Computed values

[RPBE//rev-vdW-DF2] OH* dissociation to H* and O* on the Si-terminated TaSi2(10-12) surface: activation barrier relative to the adsorbed reactant = 0.85 eV
[optB88-vdW//rev-vdW-DF2] bond scission of adsorbed BH2Br that gives BH2* and Br* on molybdenum (110) (remark: the same calculation in rev-vdW-DF2 missed its lab check; the saddle is mainly another motion than the bond's breaking): activation barrier relative to the adsorbed reactant = 0.03 eV, saddle-point energy with respect to the gaseous reactant = -2.78 eV
[rev-vdW-DF2] reaction Co(acac)2* → Co(CH3C(O)CHC(CH2)O)(acac)* + H* on Si-terminated CoSi2(111), acac: acetylacetonate (remark: this method missed its lab check): activation barrier relative to the adsorbed reactant = 0.48 eV, saddle-point energy with respect to the gaseous reactant = -1.50 eV
[rev-vdW-DF2] the reaction TiF* → Ti* + F* on Al-terminated γ-TiAl(110) (remark: this method missed its lab check): activation barrier relative to the adsorbed reactant = 1.03 eV
[optB88-vdW//rev-vdW-DF2] reaction SiF* → F* + Si* on Si-terminated hexagonal MoSi2(10-11) (remark: the same calculation in rev-vdW-DF2 missed its lab check): activation barrier relative to the adsorbed reactant = 1.01 eV
[optB88-vdW//rev-vdW-DF2] Al(C2H5)3F* → Al(C2H5)3* + F* on Al/Rh-terminated RhAl(110) (remark: the same calculation in rev-vdW-DF2 missed its lab check; a bond is so stretched that an adsorbate may be little more than its pieces): activation barrier relative to the adsorbed reactant = 0.42 eV
[optB88-vdW//rev-vdW-DF2] acac loss from adsorbed RhO(acac), giving RhO* + acac*, on Rh(111), acac: acetylacetonate (remark: the same calculation in rev-vdW-DF2 missed its lab check; DFT didn't follow the whole path): activation barrier relative to the adsorbed reactant = 1.37 eV
[RPBE//rev-vdW-DF2] CH2NC(CH2)N(ads) → CH2CN(ads) + CH2N(ads) on NiSi2(111) with Si termination: activation barrier relative to the adsorbed reactant = 0.48 eV
[optB88-vdW//rev-vdW-DF2] Al(CH3)F2* → Al(CH3)F* + F* on Al/Ir-terminated IrAl(110) (remark: the same calculation in rev-vdW-DF2 missed its lab check): activation barrier relative to the adsorbed reactant = 0.71 eV, saddle-point energy with respect to the gaseous reactant = -1.42 eV
[optB88-vdW//rev-vdW-DF2] reaction Ti(CH3CH(CH3)O)(NH2)* → Ti(CH3CH(CH3)O)* + NH2* on N/Ti-terminated TiN(100) (remark: the same calculation in rev-vdW-DF2 missed its lab check): activation barrier relative to the adsorbed reactant = 2.12 eV
[optB88-vdW//rev-vdW-DF2] C2* → 2 C* on the Ru(10-11) surface (remark: the same calculation in rev-vdW-DF2 missed its lab check): activation barrier relative to the adsorbed reactant = 0.65 eV
[r²SCAN+rVV10//rev-vdW-DF2] the reaction Ta(CH3)2* → Ta(CH3)* + CH3* on N-terminated ε-TaN(10-11) (remark: the same calculation in rev-vdW-DF2 missed its lab check): activation barrier relative to the adsorbed reactant = 0.71 eV